Computed values

Within LDA, an Y_{Sr} center (site 3 of 3) in Sc4Sr3O9 [R3] (1 of 6 replaced) is found to have a net spin moment of the cell of 1 μB and a largest spin moment on one atom of 0.192 μB.
Within r2SCAN, Te substituting for Br (next to 3 Pb) in a sheet of CaPb2Br6 (1 in 18) is found to have a net spin moment of the cell of 1 μB and a largest spin moment on one atom of 0.541 μB.
Within LDA, a Sb_{Ge} center in ZnMg3Ge2O8 [R-3m] (1 of 4 replaced) (remark: doubtful) is found to have a net spin moment of the cell of 0.087 μB and a largest spin moment on one atom of 0.024 μB.
A neutral Si interstitial in SnSi4 [Imma] (50-atom cell) was studied in r2SCAN+rVV10 (remark: doubtful), where its net spin moment of the cell equals 0.492 μB and its largest spin moment on one atom equals 0.098 μB.
Se substituting for In in CuAu-ordered CuInS2 [P-4m2] (1 in 8) was studied in LDA, where its net spin moment of the cell equals 0.927 μB and its largest spin moment on one atom equals 0.141 μB.
A Sb_{Mn} center in MnSe [P4/nmm] (1 of 16 replaced) was studied in HSE06, where its net spin moment of the cell equals 4 μB and its largest spin moment on one atom equals 4.300 μB.
Within PBEsol, a Mg_{Li} center in InLiP2O7 [P21] (1 of 6 replaced) (remark: doubtful: the cell isn't fully relaxed) is found to have a net spin moment of the cell of 1 μB and a largest spin moment on one atom of 0.264 μB.
Within HSE06, a Va_{Rb} (q = 0) center (site 1 of 2) in RbTe [P-62m] (36 atoms per supercell) (remark: doubtful) is found to have a net spin moment of the cell of 1 μB.
Within optB88-vdW, a Fe_{Si} center in MgBa2Si2O7 [C2/c] (1 of 8 replaced) is found to have a net spin moment of the cell of 4 μB and a largest spin moment on one atom of 2.928 μB.
A Ga_{Co} center (next to 8 Co) in Co5Fe3 [R-3m] (1 of 20 replaced) was studied in BEEF-vdW (remark: doubtful), where its net spin moment of the cell equals 65.02 μB.
As substituting for S (site 1 of 4) in Li2CoGeS4 [Pc] (1 in 16) was studied in optPBE-vdW, where its net spin moment of the cell equals 12.99 μB and its largest spin moment on one atom equals 2.280 μB.
Na substituting for Ni in Ba3NiO4 [R-3c] (1 in 4) was studied in r2SCAN, where its net spin moment of the cell equals 7 μB.